First-principles data

Within r2SCAN+U, K2Fe2O(BO3)2 (No. 150) is found to have a field gradient Vzz (B) of 2.62 ×10²¹ V/m², a field gradient's asymmetry (B) of 0.01, a quadrupole coupling size (B) of 2.57 MHz and a highest NQR line (B) of 1.28 MHz.
K3AgAu2Cl9 (No. 164) was studied in r2SCAN+rVV10, where its field gradient Vzz (Ag) equals -0.38 ×10²¹ V/m² and its field gradient's asymmetry (Ag) equals 0.00.
HfZr3Mo8 (R3m) was studied in DFT (r2SCAN), where its field gradient Vzz (Hf) equals -0.11 ×10²¹ V/m², its field gradient's asymmetry (Hf) equals 0.00, its quadrupole coupling size (Hf) equals 9.11 MHz and its highest NQR line (Hf) equals 1.95 MHz.
CdH10C8O12 (P-1) was studied in r2SCAN+rVV10, where its field gradient Vzz (Cd) equals -7.06 ×10²¹ V/m² and its field gradient's asymmetry (Cd) equals 0.93.
Within DFT (r2SCAN), BaSc2S4 (No. 63) is found to have a field gradient Vzz (Ba) of -6.11 ×10²¹ V/m², a field gradient's asymmetry (Ba) of 0.70, a quadrupole coupling size (Ba) of 34.9 MHz, a highest NQR line (Ba) of 18.8 MHz, a field gradient Vzz (Sc) of -3.09 ×10²¹ V/m² and a field gradient's asymmetry (Sc) of 0.40.
AgScSnTe3 (No. 11) was studied in r2SCAN+rVV10, where its field gradient Vzz (Ag) equals 1.27 ×10²¹ V/m², its field gradient's asymmetry (Ag) equals 0.73, its field gradient Vzz (Sc) equals -0.92 ×10²¹ V/m², its field gradient's asymmetry (Sc) equals 0.62, its quadrupole coupling size (Sc) equals 4.90 MHz and its highest NQR line (Sc) equals 1.01 MHz.
Within r2SCAN+rVV10, RaAl2S4 (No. 66) is found to have a field gradient Vzz (Ra) of 19.9 ×10²¹ V/m², a field gradient's asymmetry (Ra) of 0.11, a field gradient Vzz (Al) of -1.11 ×10²¹ V/m², a field gradient's asymmetry (Al) of 0.18, a quadrupole coupling size (Al) of 3.94 MHz and a highest NQR line (Al) of 1.17 MHz.
Sr3ScRu2O9 (No. 164) was studied in DFT (r2SCAN), where its field gradient Vzz (Sc) equals -0.21 ×10²¹ V/m², its field gradient's asymmetry (Sc) equals 0.00, its quadrupole coupling size (Sc) equals 1.14 MHz and its highest NQR line (Sc) equals 0.244 MHz.
Within DFT (r2SCAN), Sr8Pd3Ag2 (No. 65) is found to have a field gradient Vzz (Ag) of -1.47 ×10²¹ V/m² and a field gradient's asymmetry (Ag) of 0.22.
Within DFT (r2SCAN), NdFeGe2 (No. 2) is found to have a field gradient Vzz (Fe) of 3.21 ×10²¹ V/m² and a field gradient's asymmetry (Fe) of 0.68.
Within DFT (r2SCAN), YFe2In (Pmma) is found to have a field gradient Vzz (Y) of 3.56 ×10²¹ V/m², a field gradient's asymmetry (Y) of 0.92, a field gradient Vzz (In) of 5.00 ×10²¹ V/m², a field gradient's asymmetry (In) of 0.04, a quadrupole coupling size (In) of 93.4 MHz and a highest NQR line (In) of 15.6 MHz.
AmIF (No. 129) was studied in r2SCAN+rVV10, where its field gradient Vzz (I) equals -4.57 ×10²¹ V/m², its field gradient's asymmetry (I) equals 0.01, its quadrupole coupling size (I) equals 76.1 MHz, its highest NQR line (I) equals 22.8 MHz, its field gradient Vzz (F) equals -0.23 ×10²¹ V/m² and its field gradient's asymmetry (F) equals 0.14.